Computed values

Q: What does r2SCAN+rVV10 give for bismuth magnesium sulfide (Bi4MgS7) (#8)?
A: The formation energy from the elements is -0.64 eV per atom.

Q: What does r²SCAN give for Cu2HgGeSeS3 (#8)?
A: The formation energy from the elements is -0.35 eV per atom.

Task: estimate the r²SCAN result for thulium rhenium oxide (Tm6ReO12) (#148).
Answer: formation energy from the elements -3.57 eV per atom

Task: estimate the r2SCAN+U result for Ca3Mn2Si4O14 (#15).
Answer: formation energy from the elements -3.04 eV per atom

Task: estimate the r²SCAN result for double perovskite Sr2HoNbO6.
Answer: formation energy from the elements -3.41 eV per atom

Task: estimate the r2SCAN+rVV10 result for GaGeAsSe (P3m1).
Answer: formation energy from the elements -0.35 eV per atom

Q: What does r²SCAN give for Na2UO4 (Pbam)?
A: The formation energy from the elements is -2.82 eV per atom.
Experimentally, it has a formation enthalpy of -1897.7 kJ/mol (α, 298 K, recommended average of five determinations, solution calorimetry).

Task: estimate the r²SCAN result for KNaTiO3 (C2/c).
Answer: formation energy from the elements -2.68 eV per atom

Q: What does r2SCAN+U give for magnesium iron oxide (Mg2FeO4) (#65)?
A: The formation energy from the elements is -2.30 eV per atom.

Task: estimate the r2SCAN+rVV10 result for Ag3(PF6)F2 (C222).
Answer: formation energy from the elements -1.93 eV per atom

Task: estimate the r²SCAN result for CaPtSbO6 (#163).
Answer: formation energy from the elements -1.59 eV per atom

Q: What does r2SCAN+rVV10 give for strontium thorium bromide (SrThBr6) (#51)?
A: The formation energy from the elements is -2.11 eV per atom.

Q: What does r²SCAN give for BaS4O13 (#15)?
A: The formation energy from the elements is -1.61 eV per atom.

Task: estimate the r²SCAN result for double perovskite LiSr2ReO6 (#87).
Answer: formation energy from the elements -2.58 eV per atom

Q: What does r²SCAN give for lanthanum aluminum oxide (La4Al3O10) (#139)?
A: The formation energy from the elements is -3.52 eV per atom.

Task: estimate the r2SCAN+U result for orthorhombic thulium orthochromite.
Answer: formation energy from the elements -3.29 eV per atom

Task: estimate the r2SCAN+rVV10 result for erbium silver telluride (ErAgTe2) (#113).
Answer: formation energy from the elements -1.06 eV per atom

Q: What does r²SCAN give for KNaEuNbO5 (#129)?
A: The formation energy from the elements is -2.76 eV per atom.

Q: What does r²SCAN give for Ba3Y2WO9 (P-3m1)?
A: The formation energy from the elements is -3.27 eV per atom.

Task: estimate the r2SCAN+U result for Nd2Co(SO4)2(TeO3)2 (#2).
Answer: formation energy from the elements -2.12 eV per atom

Q: What does r²SCAN give for bismuth oxide (Bi13O20) (#197)?
A: The formation energy from the elements is -1.25 eV per atom.

Q: What does r²SCAN give for Mg3HgO4 (Cmmm)?
A: The formation energy from the elements is -2.16 eV per atom.

Q: What does r²SCAN give for CdZn3O4 (P3m1)?
A: The formation energy from the elements is -1.49 eV per atom.

Task: estimate the r²SCAN result for titanyl sulfate (#62).
Answer: formation energy from the elements -2.21 eV per atom
Experiment gives TiO(SO4) (phase not stated) a formation enthalpy of -1637 kJ/mol, or -2.4238 eV/atom (298 K).

Q: What does r²SCAN give for Cu2GaBSe4 (#82)?
A: The formation energy from the elements is -0.37 eV per atom.

Task: estimate the r²SCAN result for inverse spinel nickel indium sulfide (#74).
Answer: formation energy from the elements -0.69 eV per atom

Q: What does r2SCAN+rVV10 give for HgCdTeSe (R3m)?
A: The formation energy from the elements is -0.40 eV per atom.

Q: What does r²SCAN give for niobium selenide (Nb2Se) (#12)?
A: The formation energy from the elements is -0.62 eV per atom.

Q: What does r2SCAN+rVV10 give for SbS2 (C2/m)?
A: The formation energy from the elements is -0.26 eV per atom.

Q: What does r²SCAN give for Sr2CuO2Cl (R-3m)?
A: The formation energy from the elements is -2.38 eV per atom.

Task: estimate the r²SCAN result for magnesium tin nitride (#33).
Answer: formation energy from the elements -0.50 eV per atom

Q: What does r²SCAN give for Li4Be3(PO4)3Br sodalite?
A: The formation energy from the elements is -2.65 eV per atom.